Task: estimate the B2GP-PLYP-D3(BJ)//ωB97X-D3(BJ) result for the gas-phase dissociative ionization e⁻ + Ru(CO) → Ru + CO⁺ + 2 e⁻ (remark: not checked against measurements; an atom's spin-orbit lowering may be too small).
Answer: thermochemical threshold energy at 0 K 16.20 eV

Q: What does ωB97M-V//ωB97X-D3(BJ) give for the gas-phase dissociative electron attachment e⁻ + InMe2Ph → InMe2 + Ph⁻ (remark: not checked against measurements)?
A: The thermochemical threshold energy at 0 K is 2.10 eV.

Q: What does r2SCAN-D4//ωB97X-D3(BJ) give for H⁻ formation from gaseous SiHClBrI by electron-induced ion-pair dissociation, leaving SiClBrI⁺ (remark: not checked against measurements)?
A: The thermochemical threshold energy at 0 K is 10.44 eV.

Q: What does CCSD(T)//ωB97X-D3(BJ) give for the gas-phase dissociative ionization e⁻ + PH2Me → PH2⁺ + CH3 + 2 e⁻ (remark: not checked against measurements)?
A: The thermochemical threshold energy at 0 K is 12.77 eV.

Q: What does CCSD(T)//ωB97X-D3(BJ) give for the gas-phase dissociative ionization e⁻ + YCl3(AsH3) → YCl3⁺ + AsH3 + 2 e⁻ (remark: not checked against measurements)?
A: The thermochemical threshold energy at 0 K is 11.45 eV.

Q: What does PBE0-D3(BJ)//ωB97X-D3(BJ) give for dissociative ionization of gaseous GeH(OH)2 into Ge(OH)2 + H⁺ + 2 e⁻ by electron impact (remark: not checked against measurements)?
A: The thermochemical threshold energy at 0 K is 14.74 eV.

Task: estimate the r2SCAN-D4//ωB97X-D3(BJ) result for the gas-phase ion-pair formation e⁻ + SbH2(SMe) → SbH(SMe)⁺ + H⁻ + e⁻ (remark: not checked against measurements).
Answer: thermochemical threshold energy at 0 K 9.33 eV

Q: What does r2SCAN-D4//ωB97X-D3(BJ) give for electron-impact cracking of FeO2 gas to FeO⁺ + O + 2e⁻ (remark: not checked against measurements; a ground state's spin is unsure)?
A: The thermochemical threshold energy at 0 K is 13.30 eV.

Q: What does ωB97M-V//ωB97X-D3(BJ) give for the gas-phase dissociative electron attachment e⁻ + CH3CO → CH2=C=O + H⁻ (parent molecule: acetyl radical) (remark: not checked against measurements)?
A: The thermochemical threshold energy at 0 K is 0.99 eV.

Q: What does r2SCAN-D4//ωB97X-D3(BJ) give for the gas-phase dissociative ionization e⁻ + Zn(GeH3)Cl → Zn(GeH3)⁺ + Cl + 2 e⁻ (remark: not checked against measurements)?
A: The thermochemical threshold energy at 0 K is 11.57 eV.

Q: What does B2GP-PLYP-D3(BJ)//ωB97X-D3(BJ) give for the gas-phase dissociative electron attachment e⁻ + BMe3(NH3) → BMe2(NH3) + CH3⁻ (remark: not checked against measurements)?
A: The thermochemical threshold energy at 0 K is 4.10 eV.

Task: estimate the ωB97M-V//ωB97X-D3(BJ) result for the gas-phase dissociative electron attachment e⁻ + SiMe3(NHtBu) → SiMe3⁻ + NHtBu (remark: not checked against measurements).
Answer: thermochemical threshold energy at 0 K 3.53 eV